Relaxed structures from a DFT study of a P vacancy near the interface of pseudomorphic In0.5Ga0.5As on InP(001)

They can include metastable forms and reference structures, such as a clean host or a free molecule. Learned potentials proposed many of the starting structures, and made any amorphous part.

A periodic cell (As56Ga24In72P39, net moment 1 μB), relaxed in r2SCAN:
191
Lattice="11.8138 0 0 0 11.8138 0 0 0 35.5036" pbc="T T T"
As 10.271 1.568 0.748
As 7.428 4.337 0.746
As 4.363 7.475 0.748
As 1.517 10.245 0.743
As 4.365 1.572 0.751
As 1.523 4.337 0.753
As 10.269 7.476 0.752
As 7.429 10.243 0.753
In 5.9 0.002 2.195
In 11.806 0.001 2.193
Ga 2.947 2.954 2.23
Ga 8.852 2.954 2.225
In 5.9 5.908 2.193
In 11.806 5.909 2.195
Ga 2.943 8.861 2.223
Ga 8.852 8.861 2.231
As 1.598 1.458 3.678
As 7.506 1.458 3.678
As 4.302 4.446 3.678
As 10.207 4.444 3.676
As 1.599 7.366 3.677
As 7.505 7.364 3.679
As 4.299 10.351 3.675
As 10.208 10.352 3.678
In -0.001 2.953 5.134
In 5.907 2.953 5.134
In 0 8.86 5.134
In 5.905 8.861 5.133
Ga 2.953 5.906 5.16
Ga 8.859 5.905 5.16
Ga 2.952 11.811 5.16
Ga 8.86 11.812 5.161
As 4.322 1.473 6.614
As 10.229 1.473 6.616
As 1.592 4.426 6.616
As 7.499 4.426 6.616
As 4.322 7.38 6.615
As 10.229 7.38 6.615
As 1.592 10.333 6.616
As 7.499 10.332 6.616
Ga 2.96 2.949 8.078
Ga 8.867 2.95 8.078
In 0.006 5.905 8.097
In 5.913 5.905 8.096
Ga 2.96 8.857 8.078
Ga 8.868 8.856 8.079
In 0.007 11.811 8.097
In 5.913 11.812 8.096
As 1.607 1.478 9.556
As 7.513 1.479 9.555
As 4.322 4.415 9.554
As 10.227 4.416 9.553
As 1.607 7.386 9.555
As 7.514 7.385 9.555
As 4.321 10.323 9.554
As 10.23 10.322 9.556
In 0.013 2.949 11.034
In 5.922 2.95 11.038
Ga 2.967 5.901 11.014
Ga 8.874 5.9 11.017
In 0.018 8.857 11.04
In 5.921 8.856 11.034
Ga 2.967 11.806 11.018
Ga 8.874 11.808 11.015
As 4.337 1.451 12.494
As 10.242 1.453 12.492
As 1.605 4.439 12.491
As 7.514 4.438 12.499
As 4.337 7.358 12.491
As 10.243 7.357 12.493
As 1.612 10.345 12.502
As 7.513 10.346 12.491
Ga 2.971 2.945 13.93
Ga 8.882 2.943 13.939
Ga 2.983 8.848 13.941
Ga 8.882 8.854 13.93
In 0.02 5.898 13.997
In 5.926 5.903 13.998
In 0.019 11.81 13.997
In 5.928 11.806 13.998
As 1.624 1.503 15.431
As 7.536 1.494 15.437
As 4.324 4.387 15.427
As 10.24 4.384 15.437
As 1.626 7.403 15.431
As 7.534 7.411 15.43
As 4.343 10.288 15.441
As 10.234 10.294 15.427
In 5.928 2.943 16.929
Ga 2.975 5.89 16.867
Ga 8.888 5.903 16.859
In 0.03 8.857 16.932
Ga 2.976 11.798 16.856
Ga 8.888 11.797 16.874
In 0.031 2.946 16.952
In 5.96 8.859 16.962
As 4.391 1.357 18.343
As 7.478 4.519 18.341
As 4.388 7.279 18.346
As 10.313 1.347 18.366
As 1.575 4.517 18.381
As 10.303 7.282 18.352
As 1.564 10.434 18.354
As 7.519 10.419 18.404
In 2.975 2.9 19.931
In 8.89 2.937 19.894
In 5.938 5.903 19.94
In 2.98 8.856 19.911
In 0.026 5.921 19.972
In 8.974 8.862 19.985
In 0.035 11.792 20.002
In 5.92 11.8 19.965
P 7.416 1.478 21.401
P 4.473 4.385 21.381
P 10.366 4.397 21.397
P 1.491 7.429 21.429
P 7.408 7.403 21.394
P 4.432 10.322 21.421
P 1.523 1.434 21.472
P 10.508 10.258 21.551
In 2.991 5.895 22.817
In 8.883 5.904 22.849
In 8.882 11.757 22.842
In 5.937 2.94 22.885
In 0.053 2.962 22.877
In 5.91 8.845 22.871
In 2.917 11.682 23.046
In 0.255 8.878 23.19
P 4.442 1.489 24.341
P 10.319 1.493 24.306
P 1.484 4.471 24.34
P 7.37 4.471 24.338
P 4.363 7.433 24.321
P 7.368 10.348 24.342
P 10.334 7.367 24.353
In 2.601 9.054 25.382
In 2.969 2.985 25.777
In 8.816 2.974 25.819
In 11.794 5.913 25.845
In 5.852 5.954 25.8
In 8.83 8.841 25.782
In 5.861 11.804 25.826
In 11.633 0.176 25.985
P 4.259 10.284 27.115
P 1.487 7.466 27.191
P 1.501 1.504 27.288
P 7.358 1.469 27.284
P 10.313 4.424 27.296
P 4.416 4.451 27.285
P 7.349 7.397 27.28
P 10.31 10.306 27.294
In 2.926 5.968 28.705
In 5.788 8.879 28.661
In 2.958 11.771 28.732
In 8.822 0.006 28.778
In 5.887 2.962 28.755
In 11.789 2.969 28.78
In 8.828 5.916 28.759
In 0.018 8.837 28.753
P 4.399 1.477 30.21
P 10.314 1.48 30.239
P 7.367 4.426 30.236
P 1.476 4.457 30.206
P 4.395 7.408 30.221
P 10.312 7.399 30.222
P 1.464 10.334 30.233
P 7.314 10.312 30.181
In 5.885 0.003 31.679
In 2.934 2.962 31.707
In 8.841 2.958 31.736
In 5.881 5.92 31.68
In 11.793 5.913 31.686
In 2.933 8.868 31.735
In 8.815 8.867 31.7
In 11.799 11.811 31.699
P 1.458 1.463 33.182
P 7.358 1.451 33.183
P 4.417 4.456 33.177
P 10.33 4.457 33.188
P 1.452 7.362 33.189
P 7.357 7.365 33.182
P 4.422 10.366 33.189
P 10.308 10.356 33.173
In 5.89 2.958 34.638
In 11.802 2.957 34.646
In 5.893 8.865 34.646
In 11.788 8.863 34.638
In 2.94 0.008 34.696
In 8.844 0 34.696
In 2.938 5.907 34.695
In 8.845 5.913 34.693

A periodic cell (As56Ga24In72P39, net moment 1 μB), relaxed in r2SCAN:
191
Lattice="11.8138 0 0 0 11.8138 0 0 0 35.5036" pbc="T T T"
As 10.281 1.559 0.749
As 7.441 4.326 0.746
As 4.374 7.466 0.748
As 1.536 10.229 0.742
As 4.378 1.561 0.752
As 1.533 4.327 0.754
As 10.282 7.464 0.752
As 7.441 10.235 0.753
Ga 2.956 2.946 2.229
Ga 8.861 2.946 2.227
In 0.002 5.899 2.197
In 5.909 5.898 2.192
Ga 2.955 8.852 2.227
Ga 8.862 8.853 2.229
In 0.003 11.802 2.188
In 5.909 11.806 2.197
As 1.6 1.454 3.676
As 7.508 1.457 3.679
As 4.304 4.444 3.678
As 10.209 4.443 3.679
As 1.601 7.364 3.678
As 7.507 7.362 3.678
As 4.303 10.35 3.678
As 10.212 10.351 3.677
In 0 2.951 5.134
In 5.906 2.953 5.135
In 0 8.859 5.135
In 5.906 8.859 5.135
Ga 8.86 0 5.16
Ga 2.953 5.907 5.161
Ga 8.859 5.906 5.161
Ga 2.952 11.813 5.16
As 4.314 1.48 6.615
As 10.221 1.481 6.617
As 1.584 4.434 6.616
As 7.491 4.433 6.616
As 4.314 7.388 6.618
As 10.221 7.387 6.616
As 1.584 10.34 6.616
As 7.491 10.34 6.616
In 5.903 0.006 8.097
In 11.811 0.006 8.097
Ga 2.95 2.96 8.078
Ga 8.856 2.96 8.079
In 5.903 5.912 8.097
In 11.81 5.914 8.098
Ga 2.949 8.867 8.08
Ga 8.857 8.867 8.078
As 1.589 1.495 9.554
As 7.495 1.496 9.556
As 4.304 4.432 9.555
As 10.21 4.433 9.556
As 1.588 7.404 9.558
As 7.496 7.402 9.554
As 4.302 10.34 9.557
As 10.211 10.339 9.555
Ga 2.945 0.015 11.019
Ga 8.854 0.013 11.015
In 5.901 2.968 11.039
In 11.808 2.966 11.035
Ga 2.947 5.92 11.016
Ga 8.853 5.92 11.018
In 5.901 8.872 11.035
In 11.808 8.877 11.041
As 4.307 1.48 12.497
As 10.216 1.478 12.493
As 1.579 4.464 12.492
As 7.485 4.465 12.499
As 4.31 7.383 12.493
As 10.214 7.385 12.495
As 1.577 10.377 12.502
As 7.486 10.37 12.491
Ga 2.942 2.976 13.937
Ga 8.854 2.972 13.934
Ga 2.947 8.879 13.933
Ga 8.849 8.881 13.934
In 5.897 0.018 13.995
In 11.801 0.029 14.008
In 5.896 5.928 14.004
In 11.806 5.927 13.994
As 1.586 1.547 15.443
As 7.498 1.53 15.428
As 4.287 4.423 15.438
As 10.204 4.42 15.431
As 1.591 7.439 15.428
As 7.495 7.445 15.437
As 4.296 10.325 15.431
As 10.195 10.327 15.434
Ga 2.936 0.021 16.858
Ga 8.84 0.022 16.87
In 5.895 2.974 16.931
Ga 2.935 5.936 16.875
Ga 8.854 5.934 16.859
In 11.808 8.889 16.933
In 11.81 3.006 16.962
In 5.896 8.891 16.953
As 4.346 1.398 18.345
As 10.267 1.398 18.347
As 7.435 4.56 18.341
As 1.523 4.598 18.402
As 4.333 7.325 18.369
As 10.269 7.312 18.353
As 1.536 10.459 18.356
As 7.43 10.47 18.384
In 2.938 2.966 19.914
In 8.854 2.982 19.89
In 5.889 5.936 19.946
In 8.872 8.886 19.921
In 5.847 0.019 19.988
In 11.807 0.024 19.963
In 0 6.016 20.03
In 2.929 8.895 19.957
P 1.476 1.497 21.42
P 7.355 1.533 21.382
P 4.415 4.443 21.402
P 10.338 4.438 21.392
P 7.365 7.429 21.398
P 10.364 10.33 21.429
P 1.414 7.563 21.547
P 4.361 10.367 21.483
In 8.851 0.035 22.819
In 2.898 5.925 22.843
In 8.855 5.928 22.849
In 5.896 2.982 22.886
In 11.796 2.958 22.87
In 5.914 8.914 22.88
In 2.812 11.788 23.055
In 0.016 9.104 23.184
P 10.393 1.403 24.321
P 4.447 1.487 24.345
P 1.487 4.414 24.343
P 7.425 4.415 24.339
P 4.451 7.359 24.308
P 7.424 10.345 24.342
P 10.322 7.373 24.354
In 0.218 11.464 25.369
In 5.94 0.013 25.779
In 2.947 2.909 25.83
In 8.912 2.895 25.8
In 5.934 5.862 25.821
In 11.796 5.875 25.783
In 8.872 8.842 25.845
In 3.139 8.669 25.995
P 1.427 1.305 27.117
P 10.435 10.352 27.181
P 7.407 1.459 27.285
P 4.429 4.407 27.286
P 10.354 4.395 27.281
P 1.446 7.35 27.297
P 7.381 7.358 27.296
P 4.463 10.36 27.291
In 2.914 0.004 28.733
In 0.021 2.835 28.663
In 8.931 11.784 28.7
In 5.919 2.932 28.756
In 2.963 5.866 28.781
In 8.873 5.874 28.76
In 5.928 8.834 28.783
In 11.793 8.88 28.75
P 4.421 1.457 30.212
P 10.352 1.454 30.221
P 1.468 4.346 30.184
P 7.396 4.4 30.237
P 4.423 7.374 30.241
P 10.343 7.372 30.222
P 1.491 10.31 30.233
P 7.431 10.324 30.204
In 2.96 2.929 31.72
In 8.876 2.927 31.721
In 0.01 5.862 31.66
In 5.915 5.886 31.696
In 2.954 8.845 31.741
In 8.87 8.839 31.726
In 0.01 11.792 31.694
In 5.921 11.793 31.666
P 1.478 1.438 33.19
P 7.383 1.434 33.178
P 4.436 4.433 33.184
P 10.351 4.433 33.181
P 1.469 7.326 33.174
P 7.384 7.347 33.188
P 4.45 10.348 33.181
P 10.348 10.341 33.189
In 0.007 2.938 34.646
In 5.913 2.935 34.639
In 0.004 8.834 34.639
In 5.913 8.848 34.646
In 2.956 5.89 34.696
In 8.869 5.891 34.694
In 2.965 11.8 34.696
In 8.863 11.798 34.696

A periodic cell (As56Ga24In72P39, charge +1), relaxed in r2SCAN:
191
Lattice="11.8138 0 0 0 11.8138 0 0 0 35.5036" pbc="T T T"
As 4.39 1.576 0.759
As 10.296 1.578 0.759
As 1.546 4.343 0.761
As 7.455 4.344 0.754
As 4.39 7.484 0.757
As 10.295 7.481 0.759
As 1.553 10.251 0.75
As 7.453 10.251 0.761
In 0.014 0.003 2.197
In 5.917 0.004 2.204
Ga 2.964 2.958 2.237
Ga 8.871 2.96 2.236
In 0.01 5.911 2.204
In 5.918 5.91 2.2
Ga 2.965 8.867 2.235
Ga 8.871 8.865 2.237
As 1.61 1.465 3.682
As 7.517 1.467 3.682
As 4.313 4.454 3.682
As 10.218 4.453 3.684
As 1.61 7.374 3.681
As 7.516 7.372 3.682
As 4.312 10.36 3.684
As 10.221 10.361 3.681
In 0.004 2.956 5.136
In 5.91 2.957 5.137
In 0.004 8.864 5.136
In 5.911 8.863 5.137
Ga 2.957 0.005 5.163
Ga 8.865 0.005 5.162
Ga 2.958 5.913 5.163
Ga 8.864 5.912 5.163
As 4.318 1.484 6.618
As 10.226 1.484 6.618
As 1.588 4.436 6.616
As 7.495 4.436 6.616
As 4.319 7.391 6.618
As 10.226 7.391 6.617
As 1.589 10.343 6.616
As 7.495 10.343 6.616
In 5.902 0.003 8.094
In 11.811 0.003 8.092
Ga 2.95 2.958 8.076
Ga 8.857 2.959 8.075
In 5.904 5.91 8.092
In 11.81 5.91 8.093
Ga 2.95 8.866 8.076
Ga 8.857 8.865 8.075
As 1.589 1.49 9.553
As 7.496 1.491 9.552
As 4.304 4.429 9.552
As 10.209 4.43 9.554
As 1.589 7.398 9.552
As 7.496 7.397 9.552
As 4.301 10.337 9.556
As 10.211 10.336 9.552
Ga 2.94 0.006 11.013
Ga 8.85 0.005 11.006
In 5.896 2.958 11.026
In 11.802 2.956 11.026
Ga 2.943 5.912 11.006
Ga 8.849 5.912 11.01
In 5.896 8.863 11.025
In 11.803 8.864 11.026
As 4.303 1.47 12.49
As 10.209 1.468 12.488
As 1.575 4.452 12.484
As 7.48 4.452 12.491
As 4.304 7.372 12.488
As 10.21 7.377 12.49
As 1.57 10.358 12.495
As 7.482 10.359 12.484
Ga 2.935 2.963 13.921
Ga 8.842 2.956 13.923
Ga 2.937 8.863 13.921
Ga 8.84 8.868 13.921
In 5.891 0.004 13.978
In 11.786 0.003 13.989
In 5.886 5.909 13.987
In 11.798 5.91 13.978
As 1.581 1.517 15.418
As 7.485 1.514 15.426
As 4.281 4.404 15.431
As 10.194 4.404 15.419
As 1.584 7.416 15.422
As 7.488 7.424 15.422
As 4.288 10.31 15.416
As 10.173 10.316 15.434
Ga 2.935 0.007 16.837
Ga 8.837 5.91 16.839
Ga 8.815 0.005 16.869
In 5.88 2.952 16.925
In 11.789 2.957 16.917
Ga 2.929 5.912 16.86
In 5.884 8.866 16.919
In 11.792 8.868 16.906
As 10.245 1.382 18.345
As 7.423 4.538 18.337
As 10.249 7.295 18.332
As 1.525 10.442 18.327
As 4.336 1.372 18.351
As 1.532 4.512 18.359
As 4.339 7.3 18.355
As 7.369 10.465 18.383
In 0.014 0.031 19.924
In 2.933 2.922 19.932
In 8.823 2.954 19.889
In 5.883 5.911 19.94
In 11.783 5.898 19.919
In 2.958 8.912 19.9
In 8.808 8.86 19.863
In 5.796 11.811 20.031
P 7.348 1.495 21.404
P 4.42 4.408 21.402
P 10.308 4.424 21.387
P 1.492 7.399 21.384
P 7.341 7.426 21.399
P 10.305 10.36 21.361
P 1.453 1.466 21.454
P 4.273 10.364 21.549
In 11.582 8.667 22.675
In 8.803 5.892 22.841
In 8.843 0.029 22.875
In 5.859 2.923 22.895
In 11.774 2.962 22.866
In 2.929 5.871 22.873
In 5.883 8.906 22.881
In 2.648 11.715 23.16
P 10.387 1.429 24.344
P 1.483 4.397 24.348
P 7.384 4.395 24.346
P 4.436 7.365 24.323
P 7.393 10.344 24.347
P 4.375 1.431 24.354
P 10.305 7.348 24.373
In 0.322 11.706 25.514
In 5.927 0.027 25.803
In 8.906 2.925 25.818
In 0.025 5.873 25.807
In 5.952 5.9 25.834
In 8.892 8.909 25.843
In 2.99 2.954 25.856
In 3.149 8.71 26.012
P 10.507 10.396 27.144
P 1.49 1.436 27.242
P 7.41 1.475 27.285
P 4.465 4.446 27.303
P 10.354 4.429 27.288
P 1.462 7.375 27.3
P 7.419 7.399 27.287
P 4.475 10.377 27.324
In 8.967 0.002 28.689
In 0.02 2.923 28.737
In 2.95 0.027 28.791
In 5.942 2.955 28.779
In 2.987 5.9 28.798
In 8.886 5.912 28.778
In 0.003 8.906 28.759
In 5.96 8.858 28.8
P 4.453 1.49 30.241
P 10.362 1.48 30.232
P 1.495 4.405 30.222
P 7.417 4.429 30.245
P 4.45 7.402 30.248
P 10.361 7.408 30.227
P 1.504 10.331 30.249
P 7.471 10.355 30.198
In 0.023 0.003 31.712
In 5.957 0.002 31.681
In 2.978 2.958 31.747
In 8.888 2.952 31.741
In 0.025 5.909 31.69
In 5.932 5.909 31.713
In 8.889 8.868 31.742
In 2.976 8.868 31.758
P 1.493 1.461 33.198
P 7.404 1.457 33.194
P 4.455 4.459 33.199
P 10.367 4.46 33.188
P 1.49 7.359 33.193
P 7.402 7.371 33.193
P 4.476 10.372 33.184
P 10.363 10.366 33.202
In 2.982 0.005 34.703
In 8.879 0.004 34.715
In 0.018 2.96 34.657
In 5.926 2.954 34.655
In 2.97 5.91 34.714
In 8.881 5.911 34.706
In 0.018 8.86 34.657
In 5.928 8.865 34.657

A periodic cell (As56Ga24In72P39, charge +1), relaxed in r2SCAN:
191
Lattice="11.8138 0 0 0 11.8138 0 0 0 35.5036" pbc="T T T"
As 4.369 1.555 0.758
As 10.271 1.553 0.758
As 1.525 4.322 0.761
As 7.431 4.321 0.754
As 4.365 7.46 0.756
As 10.274 7.46 0.758
As 1.524 10.222 0.751
As 7.432 10.23 0.761
Ga 2.949 2.942 2.236
Ga 8.854 2.942 2.235
In 5.902 5.895 2.2
In 11.809 5.896 2.204
Ga 2.947 8.848 2.234
Ga 8.855 8.849 2.236
In 5.902 11.803 2.204
In 11.81 11.798 2.197
As 1.595 1.45 3.68
As 7.503 1.453 3.684
As 4.298 4.44 3.683
As 10.204 4.439 3.682
As 1.596 7.359 3.683
As 7.502 7.358 3.682
As 4.297 10.345 3.681
As 10.206 10.346 3.682
In 11.81 2.949 5.135
In 5.903 2.95 5.137
In 5.903 8.857 5.136
In 11.81 8.857 5.137
Ga 2.949 5.903 5.164
Ga 8.856 5.903 5.163
Ga 2.949 11.809 5.162
Ga 8.857 11.81 5.163
As 4.312 1.477 6.616
As 10.22 1.478 6.617
As 1.582 4.429 6.617
As 7.489 4.429 6.617
As 4.312 7.385 6.618
As 10.219 7.384 6.617
As 1.582 10.336 6.617
As 7.489 10.336 6.617
In 5.904 0.005 8.093
In 11.811 0.004 8.093
Ga 2.95 2.957 8.075
Ga 8.857 2.958 8.076
In 5.904 5.911 8.093
In 11.811 5.912 8.094
Ga 2.949 8.865 8.076
Ga 8.857 8.864 8.076
As 1.592 1.492 9.552
As 7.498 1.493 9.554
As 4.306 4.431 9.553
As 10.211 4.432 9.553
As 1.591 7.401 9.556
As 7.499 7.398 9.552
As 4.304 10.339 9.553
As 10.213 10.338 9.554
Ga 2.951 0.013 11.01
Ga 8.858 0.013 11.008
In 5.905 2.967 11.029
In 11.812 2.966 11.024
Ga 2.952 5.919 11.008
Ga 8.857 5.92 11.01
In 5.905 8.872 11.024
In 11.813 8.876 11.032
As 4.313 1.479 12.491
As 10.221 1.479 12.488
As 1.585 4.461 12.486
As 7.492 4.463 12.493
As 4.316 7.384 12.488
As 10.22 7.385 12.49
As 1.586 10.373 12.496
As 7.492 10.367 12.485
Ga 2.95 2.976 13.922
Ga 8.862 2.974 13.923
Ga 2.956 8.879 13.922
Ga 8.856 8.881 13.922
In 5.907 0.018 13.978
In 11.812 0.03 13.989
In 5.906 5.93 13.988
In 11.813 5.925 13.98
As 1.594 1.549 15.434
As 7.507 1.529 15.419
As 4.297 4.424 15.426
As 10.211 4.423 15.427
As 1.6 7.436 15.418
As 7.507 7.441 15.43
As 4.309 10.326 15.424
As 10.208 10.329 15.42
Ga 2.95 0.025 16.834
Ga 8.864 0.03 16.844
In 0.004 3.006 16.945
In 5.91 2.982 16.91
Ga 2.951 5.938 16.851
Ga 8.864 5.936 16.853
In 5.91 8.889 16.934
In 11.809 8.881 16.912
As 4.358 1.404 18.33
As 10.272 1.406 18.343
As 7.447 4.56 18.34
As 1.543 10.459 18.331
As 1.518 4.621 18.384
As 4.355 7.315 18.355
As 10.279 7.312 18.357
As 7.481 10.449 18.358
In 5.926 0.036 19.91
In 2.96 3.014 19.857
In 8.868 2.994 19.889
In 5.907 5.935 19.942
In 2.904 8.863 19.902
In 8.9 8.882 19.939
In 11.79 11.801 19.926
In 0.006 6.025 20.038
P 1.431 1.547 21.357
P 7.367 1.538 21.384
P 4.422 4.446 21.4
P 10.355 4.437 21.407
P 7.379 7.428 21.405
P 4.457 10.299 21.377
P 10.392 10.329 21.462
P 1.426 7.578 21.554
In 3.176 0.255 22.599
In 8.858 0.039 22.819
In 2.909 5.936 22.837
In 5.928 3.012 22.881
In 11.791 2.972 22.919
In 8.895 5.958 22.856
In 5.943 8.888 22.917
In 0.117 9.18 23.22
P 10.37 1.413 24.343
P 1.486 4.44 24.347
P 7.435 4.446 24.347
P 4.434 7.368 24.322
P 10.375 7.432 24.347
P 7.435 10.348 24.347
P 4.452 1.493 24.365
In 0.089 11.486 25.526
In 2.902 2.919 25.837
In 8.886 2.906 25.819
In 5.911 5.862 25.833
In 11.782 5.888 25.8
In 5.938 11.786 25.802
In 8.858 8.819 25.852
In 3.083 8.664 26.001
P 1.416 1.303 27.138
P 7.378 1.459 27.286
P 4.412 4.391 27.283
P 10.339 4.401 27.284
P 1.429 7.336 27.327
P 7.365 7.348 27.302
P 4.43 10.346 27.289
P 10.367 10.317 27.251
In 11.811 2.842 28.684
In 8.881 11.793 28.742
In 5.899 2.927 28.775
In 2.953 5.849 28.8
In 8.857 5.87 28.778
In 5.907 8.826 28.79
In 11.784 8.861 28.793
In 2.906 11.807 28.757
P 4.405 1.452 30.224
P 10.333 1.453 30.23
P 1.454 4.337 30.197
P 7.38 4.393 30.244
P 4.411 7.364 30.245
P 10.322 7.36 30.242
P 1.479 10.307 30.248
P 7.398 10.313 30.221
In 2.944 2.922 31.741
In 8.86 2.925 31.74
In 5.903 5.881 31.711
In 11.81 5.853 31.68
In 8.852 8.834 31.745
In 5.9 11.788 31.69
In 11.808 11.79 31.711
In 2.944 8.836 31.756
P 1.463 1.431 33.201
P 7.369 1.428 33.187
P 4.423 4.427 33.191
P 10.337 4.426 33.194
P 1.458 7.319 33.182
P 7.369 7.34 33.199
P 4.434 10.339 33.194
P 10.333 10.337 33.196
In 11.807 8.83 34.648
In 5.902 2.932 34.651
In 11.809 2.934 34.661
In 2.946 5.885 34.709
In 8.858 5.887 34.708
In 5.901 8.843 34.661
In 2.951 11.794 34.711
In 8.852 11.794 34.709

A periodic cell (As56Ga24In72P39, charge +3), relaxed in r2SCAN:
191
Lattice="11.8138 0 0 0 11.8138 0 0 0 35.5036" pbc="T T T"
As 4.371 1.573 0.755
As 10.277 1.573 0.758
As 1.532 4.335 0.76
As 7.439 4.335 0.756
As 4.372 7.479 0.758
As 10.278 7.48 0.756
As 1.532 10.241 0.756
As 7.439 10.242 0.76
In 5.904 0.002 2.193
In 11.812 0 2.193
Ga 2.953 2.953 2.238
Ga 8.858 2.955 2.238
In 5.906 5.907 2.194
In 11.812 5.909 2.194
Ga 2.952 8.86 2.237
Ga 8.86 8.861 2.238
As 1.6 1.455 3.679
As 7.507 1.456 3.679
As 4.303 4.453 3.679
As 10.21 4.454 3.679
As 1.601 7.362 3.679
As 7.508 7.362 3.679
As 4.303 10.36 3.679
As 10.21 10.36 3.679
In 5.905 2.954 5.131
In 11.813 2.955 5.13
In -0.001 8.862 5.131
In 5.906 8.862 5.13
Ga 2.952 0.001 5.17
Ga 8.858 0.001 5.17
Ga 2.952 5.907 5.17
Ga 8.859 5.908 5.17
As 4.317 1.484 6.613
As 10.224 1.485 6.612
As 1.586 4.425 6.614
As 7.493 4.425 6.612
As 4.317 7.392 6.612
As 10.224 7.392 6.613
As 1.586 10.332 6.613
As 7.493 10.332 6.614
In 5.904 0.001 8.094
In 11.812 0.002 8.091
Ga 2.951 2.954 8.091
Ga 8.858 2.955 8.089
In 5.905 5.908 8.092
In 11.812 5.91 8.094
Ga 2.952 8.862 8.088
Ga 8.86 8.862 8.09
As 4.31 4.43 9.55
As 10.215 4.431 9.55
As 7.501 7.387 9.55
As 1.593 1.478 9.551
As 7.5 1.481 9.55
As 1.594 7.389 9.551
As 4.307 10.337 9.551
As 10.218 10.339 9.55
Ga 2.949 -0.001 11.031
Ga 8.858 0.002 11.027
In 5.906 2.956 11.034
In 11.811 2.956 11.031
Ga 2.952 5.908 11.026
Ga 8.858 5.909 11.028
In 0.002 8.866 11.034
In 5.905 8.862 11.031
As 4.315 1.468 12.485
As 10.222 1.47 12.487
As 1.585 4.443 12.485
As 7.492 4.444 12.491
As 4.319 7.374 12.487
As 10.226 7.379 12.485
As 1.585 10.35 12.5
As 7.492 10.35 12.485
Ga 2.949 2.954 13.94
Ga 8.858 2.955 13.946
Ga 8.86 8.865 13.941
In 5.902 0.001 13.99
In 11.806 0.008 14.001
In 0 5.912 13.99
In 5.904 5.91 13.999
Ga 2.957 8.856 13.95
As 1.594 1.516 15.428
As 7.499 1.506 15.421
As 4.301 4.399 15.422
As 10.213 4.41 15.421
As 1.603 7.405 15.428
As 7.51 7.417 15.422
As 4.311 10.307 15.427
As 10.201 10.316 15.428
Ga 8.841 0.004 16.878
In 0.004 2.978 16.942
In 5.902 2.953 16.934
Ga 2.951 5.894 16.879
Ga 8.862 5.914 16.869
In 0.005 8.871 16.925
In 5.925 8.87 16.942
Ga 2.943 11.809 16.863
As 4.357 1.373 18.338
As 10.258 1.401 18.33
As 7.445 4.532 18.339
As 4.384 7.275 18.331
As 10.281 7.297 18.34
As 1.538 10.439 18.346
As 1.54 4.535 18.387
As 7.447 10.441 18.387
In 11.788 0.021 19.937
In 2.95 2.916 19.938
In 8.851 2.966 19.918
In 2.969 8.841 19.887
In 8.9 8.865 19.94
In 5.863 0.001 19.989
In 5.914 5.903 19.967
In 0 5.954 19.991
P 1.459 1.447 21.429
P 7.365 1.497 21.4
P 4.429 4.401 21.4
P 10.348 4.423 21.401
P 7.387 7.415 21.402
P 1.475 7.47 21.435
P 4.379 10.306 21.429
P 10.402 10.321 21.434
In 2.927 5.899 22.832
In 8.849 11.791 22.831
In 5.848 2.899 22.903
In 0.021 2.968 22.876
In 8.923 5.974 22.866
In 5.916 8.886 22.877
In 0.304 9.171 23.012
In 2.671 11.539 22.956
P 4.299 1.347 24.287
P 10.305 1.494 24.302
P 1.481 4.441 24.346
P 7.39 4.441 24.298
P 4.447 7.352 24.304
P 10.467 7.515 24.282
P 7.389 10.348 24.346
In 5.888 0.021 25.779
In 2.971 2.938 25.779
In 8.83 2.982 25.82
In 5.933 5.879 25.821
In 11.789 5.928 25.777
In 8.878 8.839 25.777
In 11.634 0.169 25.962
In 3.129 8.675 25.975
P 1.501 1.477 27.289
P 7.365 1.477 27.271
P 4.429 4.416 27.272
P 10.337 4.447 27.269
P 1.442 7.375 27.299
P 7.396 7.385 27.27
P 10.33 10.307 27.295
P 4.433 10.367 27.293
In 8.839 0.014 28.771
In 5.905 2.954 28.769
In 11.797 2.971 28.765
In 2.965 5.885 28.774
In 8.858 5.907 28.769
In 5.924 8.846 28.768
In 0.008 8.872 28.808
In 2.939 11.803 28.807
P 4.423 1.486 30.241
P 10.326 1.489 30.231
P 1.479 4.419 30.237
P 7.387 4.423 30.237
P 4.425 7.389 30.232
P 10.327 7.391 30.242
P 7.387 10.329 30.237
P 1.48 10.329 30.273
In 5.903 0.001 31.705
In 11.801 0.011 31.712
In 2.952 2.952 31.748
In 8.856 2.957 31.742
In 5.908 5.905 31.701
In 11.81 5.907 31.704
In 8.859 8.859 31.747
In 2.962 8.85 31.755
P 1.466 1.457 33.201
P 7.377 1.453 33.196
P 4.434 4.456 33.196
P 10.341 4.453 33.197
P 1.47 7.355 33.2
P 7.374 7.36 33.197
P 4.439 10.36 33.201
P 10.337 10.363 33.2
In 5.905 2.954 34.65
In 11.812 8.861 34.65
In 2.951 -0.001 34.706
In 8.855 0.002 34.71
In 11.811 2.957 34.656
In 2.953 5.904 34.71
In 8.858 5.907 34.705
In 5.908 8.859 34.656
